Simulation summary

unsupported (100) nanosheet comprising 4 cationic layers of antipolar Pbca-HfO₂, indices defined for lattice constants 10.0, 5.2, 5.0 Å, nothing adsorbed by r²SCAN on r²SCAN+rVV10 geometries (remark: not checked against measurements) => energy of the parent bulk crystal relative to the bulk monoclinic (P21/c) phase 44.1 meV per cation
a free-standing (111) film of 5 cation layers cut from polar orthorhombic (Pca21) Hf0.5Zr0.5O2, polar axis c, Hf and Zr in alternate planes, with 2 × (F⁻ added on the positive face and O replaced by F on the negative face) per 45 Å² cell by r²SCAN on r²SCAN+rVV10 geometries (remark: not checked against measurements) => energy of the parent bulk crystal relative to the bulk monoclinic (P21/c) phase 54.6 meV per cation
free-standing ZrO₂ slab (parent phase: polar orthorhombic Pca21, orientation: (001), cation layers: 6), polar axis [001], (1×2) surface cell of 53 Å² with 3 × (OH⁻ adsorbed on the P+ surface, H⁺ on the P− surface) by PBEsol on r²SCAN+rVV10 geometries (remark: not checked against measurements) => energy of the parent bulk crystal relative to the bulk monoclinic (P21/c) phase 52.3 meV per cation